1. Ag2F5(10-2) slab in P-1, No. 2, F-terminated, with F and F beneath: r2SCAN specific surface energy 0.29 J/m2
2. ZrO2 in Pca2_1, No. 29, Zr-site W: DD-RSH-CAM (remark: further charges may be stable) (−/3−) transition level above the valence band 5.74 eV, (−/3−) transition level below the conduction band 0.71 eV, (3−/4−) transition level above the valence band 5.99 eV, (3−/4−) transition level below the conduction band 0.45 eV
3. BiI3 in P-31m, Se on I's site, in equilibrium with the phases into which the crystal would decompose: r²SCAN+rVV10 with HSE06 band edges formation energy for E_F in the middle of the band gap 0.82 eV
4. CuZn3InS5 in P1, No. 1, S-site F, Wyckoff site 1a, (x, y, z) = (0.37, 0.2, 0.4), atomic chemical potentials minimizing the defect formation energy: r²SCAN with HSE06 band edges (remark: further charges may be stable) defect formation energy at the valence band maximum (q = +1) 0.17 eV, defect formation energy at the valence band maximum (q = -1) 4.30 eV
5. Ru2Sn3(001) slab in P-4c2, No. 116, terminated by half a plane of RuSn2, with Ru beneath: r2SCAN change in distance of the outermost Ru atoms from the slab midplane on relaxation -0.63 Å, change in distance of the outermost Sn atoms from the slab midplane on relaxation -0.05 Å
6. A15 V3Ga(110) slab, terminated by 2 V, with V beneath and, on the other side, terminated by 2 Ga, with 2 V beneath: r2SCAN averaged surface energy E_surf 2.47 J/m2, isotropic part of the mean tensile surface stress 2.0 N/m
7. ZnGaAlTe4(110) slab in I-4, No. 82, terminated by half a plane of GaTe2, with Te beneath: r²SCAN+rVV10 change in distance of the outermost Ga atoms from the slab midplane on relaxation -0.46 Å
8. SrRu3O9 in P21/m, (010) surface, ending in half a plane of SrO3 over 3 O: r2SCAN isotropic surface stress f (tensile positive) 1.4 N/m
9. skutterudite CeRu4P12(100) slab, terminated by 4 P, with 4 Ru beneath: r2SCAN work function 4.91 eV
10. Ni5SiSe2 in I4/mmm: r²SCAN+rVV10 E_exfol 30.0 meV Å⁻², exfoliation energy E_exf 47 meV per atom, single-layer electronic density of states at the Fermi energy 0.44 per eV per atom, monolayer work function 4.76 eV, layer thickness z_max − z_min from atomic coordinates 6.33 Å
11. NASICON-type NaSn2(PO4)3 in R-3c, No. 167, Na monovacancy: r²SCAN with HSE06 band edges (0/−) acceptor level above the valence band 0.20 eV, (0/−) acceptor level below the conduction band 5.16 eV
12. YAsTe(102) slab in Pnma, No. 62, terminated by half a plane of As, with As beneath, from the bulk band edges: r²SCAN+rVV10 CBM depth below vacuum 4.74 eV
13. Na3Cd2AsO6 in C2/m, No. 12, As-site Mo, in the growth environment that most promotes this defect: r²SCAN with HSE06 band edges (remark: further charges may be stable) formation energy for E_F in the middle of the band gap -0.68 eV
14. α-MoB, neutral B monovacancy, B-rich regime: r2SCAN E_form 1.07 eV
15. monoclinic HfO2 in P21/c, C on O's site next to a vacancy of O: PBE0 (4+/0) transition level above the valence band 2.87 eV, (0/−) acceptor level above the valence band 4.92 eV, (−/2−) double acceptor level above the valence band 5.22 eV
16. InSbS in C2/m, No. 12, S monovacancy: r²SCAN+rVV10 with HSE06 band edges N_unpaired (q = 0) 0.00, N_unpaired (q = -1) 1, N_unpaired (q = -2) 0.00